* C11H16N4O5 (P2_1, #4): r2SCAN+rVV10 shifted to the HSE06 gap index of refraction along b at a wavelength of 589 nm 1.62, index of refraction at 589 nm along a principal axis tilted 25° from a 1.65, n(589 nm) at 34° from c 1.70
* FrKMnBr4 (P21/m): r2SCAN+U+rVV10 shifted to the HSE06 gap refractive index at 589 nm normal to the bc plane 1.77, index of refraction along b at a wavelength of 589 nm 1.77, refractive index n in the crystallographic c direction at λ = 589 nm 1.79
* BaS3 (P-42_1m, #113): r2SCAN+rVV10 shifted to the HSE06 gap RI at 589 nm (polarization ⊥ c) 2.59, refractive index n in the crystallographic c direction at λ = 589 nm 2.41
* PbU2S5 (P2_1/c, #14): r2SCAN shifted to the HSE06 gap index of refraction at 589 nm along a principal axis tilted 29° from a 2.75, n(589 nm) at 29° from c 2.90, index of refraction along b at a wavelength of 589 nm 3.31
* Co2FeGeO6 (R3, #146): r2SCAN+U shifted to the HSE06 gap RI at 589 nm (polarization ⊥ c) 2.41, refractive index n in the crystallographic c direction at λ = 589 nm 2.35
* LiGaSnF6 (P312, #149): r2SCAN shifted to the HSE06 gap RI at 589 nm (polarization ⊥ c) 1.65, refractive index n in the crystallographic c direction at λ = 589 nm 1.66
* PbPdNpO6 (P-31c, #163): r2SCAN shifted to the HSE06 gap RI at 589 nm (polarization ⊥ c) 2.91, refractive index n in the crystallographic c direction at λ = 589 nm 2.76
* Y4MgMn3O12 (P-1, #2): r2SCAN+U shifted to the HSE06 gap index of refraction at 28° to the b-axis for a wavelength of 589 nm 2.48, index of refraction at 589 nm along a principal axis tilted 32° from a 2.68, n(589 nm) at 18° from c 2.92